Computed values

compound	space group	theory	conduction-band effective mass [m_0]
C6H4N2S2	No. 14	r²SCAN+rVV10	3.70
Cd5Te4Se	P3m1	r²SCAN+rVV10	0.14
NaCoAsO4	No. 148	r²SCAN+U	0.45
C8H13NO3	No. 2	r²SCAN+rVV10	3.90